DFT results

1. Cl at the Σ9 (114)[1-10] symmetric tilt grain boundary in bcc W, interstitial, 4.69 solute atoms per nm²: LAK + Landauer transport (remark: the same calculation in r2SCAN missed its lab check on pure metals' clean boundaries; the solute changed the boundary's structure; the functionals differ widely on the added resistance; may not be converged) specific resistance added to the clean boundary's 0.34 fΩ m², specific resistance 1.88 fΩ m², mean electron reflection probability 59.0 %, Landauer conductance per area 0.3136 ×10¹⁵ S/m²
2. Ti_Ni at the Σ7 (321)[-111] STGB in CsCl-type NiAl, solute concentration per unit boundary area: 3.26 nm⁻²: PBEsol + Landauer transport (remark: the same calculation in r2SCAN missed its lab check on pure metals' clean boundaries; may not be converged) specific resistance added to the clean boundary's 0.334 fΩ m², specific resistance 1.04 fΩ m², mean electron reflection probability 52.3 %, Landauer conductance per area 0.5010 ×10¹⁵ S/m²
3. W at the Σ7 (321) symmetric tilt boundary with a [-111] tilt axis in fcc iridium, substituted for Ir, areal solute concentration 3.62 atoms/nm²: LAK + Landauer transport (remark: the same calculation in r2SCAN missed its lab check on pure metals' clean boundaries; the solute hardly binds there; the solute's site lies off the boundary plane; may not be converged) specific resistance added to the clean boundary's 0.21 fΩ m², specific resistance 1.03 fΩ m², mean electron reflection probability 67.0 %, Landauer conductance per area 0.6525 ×10¹⁵ S/m²
4. Ni at the Σ9 (114)[1-10] symmetric tilt grain boundary in fcc Cu, substituting for Cu, 0.92 solute atoms per nm²: r²SCAN + Landauer transport (remark: this method missed its lab check on pure metals' clean boundaries; a lower structure may exist; the solute hardly binds there; the solute's site lies off the boundary plane; may not be converged) specific resistance added to the clean boundary's 0.009 fΩ m², specific resistance 0.127 fΩ m², mean electron reflection probability 12.6 %, Landauer conductance per area 0.9902 ×10¹⁵ S/m²